Simulation summary

compound  space group  system  theory  remark  result
AgPtY(010) surface  Cmcm  slab thickness = 4.8 Å  DFT (PBEsol)  -  mean density of states in a window of roughly ±0.2 eV centred on E_F 0.479 states/eV per atom
TiPdZnAl  F-43m  (110) surface, 10.9 Å film  DFT (PBEsol)  -  mean density of states in a window of roughly ±0.2 eV centred on E_F 0.397 states/eV per atom
ZrS  P4/nmm  -  r2SCAN meta-GGA  -  mean density of states in a window of roughly ±0.2 eV centred on E_F 0.621 states/eV per atom; average band velocity magnitude at E_F 5.093 10⁵ m/s
Mg2Si  P-62m  -  DFT-LDA  -  mean density of states in a window of roughly ±0.2 eV centred on E_F 0.234 states/eV per atom
SnAlS2(100) surface  I4/mcm  slab thickness = 15.6 Å  DFT (PBEsol)  -  mean density of states in a window of roughly ±0.2 eV centred on E_F 0.253 states/eV per atom
Sc3HfCu2  P4/mmm  (110) surface, 6.8 Å film  HSEsol+SOC  -  mean density of states in a window of roughly ±0.2 eV centred on E_F 0.881 states/eV per atom
Ru2VMg(110) surface  P4/mmm  slab thickness = 4.2 Å  r2SCAN meta-GGA  -  mean density of states in a window of roughly ±0.2 eV centred on E_F 1.009 states/eV per atom
Zn2TiMg(110) surface  Fm-3m  slab thickness = 4.5 Å  r2SCAN+D3(BJ)  -  mean density of states in a window of roughly ±0.2 eV centred on E_F 0.959 states/eV per atom
TaRb2F2Br4(110) surface  C2/m  slab thickness = 11.9 Å  r2SCAN meta-GGA  -  mean density of states in a window of roughly ±0.2 eV centred on E_F 0.529 states/eV per atom
RhIr2Mg6  -  (0001)-oriented film, film thickness ~8 Å, plane indexed on the ordered lattice, Hg replacing the outermost Mg atoms  optB88-vdW  -  mean density of states in a window of roughly ±0.2 eV centred on E_F 0.471 states/eV per atom
La2Pd6Al  R-3m  -  DFT (PBEsol)  -  mean density of states in a window of roughly ±0.2 eV centred on E_F 0.335 states/eV per atom
Ca3Mg3In2Ga  P-62m  (10-10) surface, 20.6 Å film  DFT (PBEsol)  doubtful  mean density of states in a window of roughly ±0.2 eV centred on E_F 0.581 states/eV per atom
Ir5Ti6(010) surface  Cmmm  slab thickness = 12.7 Å  HSE06 hybrid DFT  -  mean density of states in a window of roughly ±0.2 eV centred on E_F 0.455 states/eV per atom
Ni2AgIn  P-3m1  (10-10) surface, 5.8 Å film  DFT (PBEsol)  -  mean density of states in a window of roughly ±0.2 eV centred on E_F 1.023 states/eV per atom
Mn3Rh  Pm-3m  (111) surface, 8.2 Å film  DFT (PBEsol)  -  mean density of states in a window of roughly ±0.2 eV centred on E_F 1.354 states/eV per atom
HfFeP  Pnma  (100) surface, 12.4 Å film  DFT (PBEsol)  -  mean density of states in a window of roughly ±0.2 eV centred on E_F 0.735 states/eV per atom
Ga5Zn2Ag4(110) surface  C2/m  slab thickness = 8.7 Å  HSE06 hybrid DFT  -  mean density of states in a window of roughly ±0.2 eV centred on E_F 0.238 states/eV per atom
Ag3Sc2Mg2  R-3m  -  OFR2  -  mean density of states in a window of roughly ±0.2 eV centred on E_F 0.527 states/eV per atom
Rh4TiMg3(11-20) surface  R-3m  slab thickness = 4.3 Å  r2SCAN+D3(BJ)  -  mean density of states in a window of roughly ±0.2 eV centred on E_F 0.690 states/eV per atom
CuAg2Mg  I-4m2  -  r2SCAN+rVV10  -  mean density of states in a window of roughly ±0.2 eV centred on E_F 0.278 states/eV per atom; average band velocity magnitude at E_F 12.73 10⁵ m/s
Al6CuRh5(001) surface  Immm  slab thickness = 19.1 Å  HSE06 hybrid DFT  -  mean density of states in a window of roughly ±0.2 eV centred on E_F 0.232 states/eV per atom
Ni3Fe  P4/nmm  (100) surface, 7.3 Å film  r2SCAN meta-GGA  -  mean density of states in a window of roughly ±0.2 eV centred on E_F 0.855 states/eV per atom; spin polarization around the Fermi energy -61.53 %; highest spin magnetic moment among all atomic sites 3.111 μB
GaNi8Pt2(110) surface  C2/m  slab thickness = 6.9 Å  HISS  -  mean density of states in a window of roughly ±0.2 eV centred on E_F 0.206 states/eV per atom; spin polarization around the Fermi energy -7.64 %; highest spin magnetic moment among all atomic sites 1.000 μB
SnCaLi(11-20) surface  P-6m2  slab thickness = 9.7 Å  DFT (PBEsol)  -  mean density of states in a window of roughly ±0.2 eV centred on E_F 0.360 states/eV per atom
TaPdF6  C2/m  two-dimensional crystal, 2 layers thick  DFT-LDA  doubtful: the average over energy may be far from the value at the Fermi level itself, and can even change the other way  mean density of states in a window of roughly ±0.2 eV centred on E_F 0.644 states/eV per atom
CuMo5Nb6(001) surface  Immm  slab thickness = 20.2 Å  HSE06 hybrid DFT  -  mean density of states in a window of roughly ±0.2 eV centred on E_F 0.663 states/eV per atom
WScO4(010) surface  Cmmm  slab thickness = 6.9 Å  DFT (PBEsol)  -  mean density of states in a window of roughly ±0.2 eV centred on E_F 0.553 states/eV per atom
CuCo4  I4/m  -  r2SCAN meta-GGA  -  mean density of states in a window of roughly ±0.2 eV centred on E_F 0.773 states/eV per atom; spin polarization around the Fermi energy -67.12 %; highest spin magnetic moment among all atomic sites 1.923 μB
SnNiAuIn(010) surface  C2/m  slab thickness = 6.2 Å  SOGGA  -  mean density of states in a window of roughly ±0.2 eV centred on E_F 0.534 states/eV per atom
In3Pt2Ca3(10-10) surface  P-62m  slab thickness = 12.7 Å  DFT (PBEsol)  doubtful  mean density of states in a window of roughly ±0.2 eV centred on E_F 0.528 states/eV per atom
FePt4Zn  P4/mmm  (101) surface, 10.6 Å film  DFT (PBEsol)  -  mean density of states in a window of roughly ±0.2 eV centred on E_F 0.702 states/eV per atom; spin polarization around the Fermi energy -20.42 %; highest spin magnetic moment among all atomic sites 3.145 μB
MoFe2Pt3  P4/mmm  (110) surface, 7.6 Å film  r2SCAN meta-GGA  -  mean density of states in a window of roughly ±0.2 eV centred on E_F 0.787 states/eV per atom; spin polarization around the Fermi energy -39.04 %; highest spin magnetic moment among all atomic sites 3.408 μB